First-principles data

## Sr3SeF3 (R-3)
r²SCAN results
number of 4p electrons per selenium atom in filled states: 5.4
centre of gravity of the occupied Se 4p states with respect to the top of the valence band: -3.53 eV
number of 2p electrons per fluorine atom in filled states: 5.8
centre of gravity of the occupied F 2p states with respect to the top of the valence band: -7.24 eV

## Rb3PuBr7 (Cm)
r2SCAN+U results
number of 4p electrons per rubidium atom in filled states: 6.0
centre of gravity of the occupied Rb 4p states with respect to the top of the valence band: -9.68 eV
number of 6d electrons per plutonium atom in filled states: 2.3
number of 5f electrons per plutonium atom in filled states: 4.9
centre of gravity of the occupied Pu 5f states with respect to the top of the valence band: -2.07 eV
number of 4p electrons per bromine atom in filled states: 5.5

## BaAgSn intermetallic (P6_3/mmc)
r²SCAN results
number of 5p electrons per barium atom in filled states: 6.0
band center ε_5p − E_F of occupied Ba states: -13.61 eV
number of 4d electrons per silver atom in filled states: 9.8
band center ε_4d − E_F of occupied Ag states: -4.65 eV
number of 5s electrons per tin atom in filled states: 1.7
band center ε_5s − E_F of occupied Sn states: -6.87 eV

## TlY(SeO4)2 (C2/m)
r²SCAN results
number of 6s electrons per thallium atom in filled states: 2.0
centre of gravity of the occupied Tl 6s states with respect to the top of the valence band: -1.70 eV
number of 6p electrons per thallium atom in filled states: 0.4
centre of gravity of the occupied Tl 6p states with respect to the top of the valence band: -2.42 eV
number of 4d electrons per yttrium atom in filled states: 1.1
centre of gravity of the occupied Y 4d states with respect to the top of the valence band: -3.35 eV